DFT results

Compound	System	Theory	Remark	Energy relative to the polar orthorhombic Pca2_1 film [meV per formula unit]
polar orthorhombic Hf0.5Zr0.5O2 (space group Pca2₁)	in-plane lattice fixed to the polar phase's (011) plane at +1% biaxial strain, most stable orientation of this phase, one Hf16Zr16O64 special quasirandom structure	r2SCAN+rVV10	not checked against measurements	0.0
polar orthorhombic ZrO2 (space group Pca2₁)	epitaxially strained to the (101) plane of the polar phase at +2% biaxial strain, in its own lowest-energy orientation	DFT-r2SCAN	not checked against measurements	0.0
antipolar orthorhombic (Pbca) ZrO2 doped with 6.25 cat.% Nd, charge-compensated by oxygen vacancies on 1.56% of the O sites	in-plane lattice fixed to the polar phase's (001) plane at 0% biaxial strain, most stable orientation of this phase, one Zr30Nd2O63 special quasirandom structure	DFT-r2SCAN	not checked against measurements	-1.9
antipolar orthorhombic (Pbca) HfO2 doped with 3.12 cat.% Be, charge-compensated by oxygen vacancies on 1.56% of the O sites	in-plane lattice fixed to the polar phase's (001) plane at 0% biaxial strain, most stable orientation of this phase, one Hf31BeO63 special quasirandom structure	DFT-PBEsol	not checked against measurements	-9.5
Y-doped polar orthorhombic HfO2 (Pca2₁) with Y on 6.25% of cation sites and charge-compensating vacancies on 1.56% of O sites	in-plane lattice fixed to the polar phase's (111) plane at 0% biaxial strain, most stable orientation of this phase, one Hf30Y2O63 special quasirandom structure	r2SCAN+rVV10	not checked against measurements	0.0
antipolar orthorhombic (Pbca) Hf0.5Zr0.5O2 doped with 3.12 cat.% Sr, charge-compensated by oxygen vacancies on 1.56% of the O sites	in-plane lattice fixed to the polar phase's (001) plane at -1% biaxial strain, most stable orientation of this phase, one Zr16Hf15SrO63 special quasirandom structure	r2SCAN+rVV10	not checked against measurements	-21.1
tetragonal (P42/nmc) HfO2 with Sc on 6.25% of the cation sites and compensating vacancies on 1.56% of the O sites	clamped to the polar phase's (111) plane at +2% biaxial strain, in its own lowest orientation, one quasi-random Hf30Sc2O63 cell	DFT (LDA)	the same calculation in r2SCAN+rVV10 missed its lab check; the tetragonal cell is distorted, and is tetragonal only on average	20.4
Lu-substituted m-phase Hf0.5Zr0.5O2 (P21/c) with a Lu cation fraction of 6.25% and a compensating O-vacancy fraction of 1.56%	in-plane lattice fixed to the polar phase's (001) plane at -2% biaxial strain, most stable orientation of this phase, one Hf15Zr15Lu2O63 special quasirandom structure	r2SCAN+rVV10	not checked against measurements	-22.2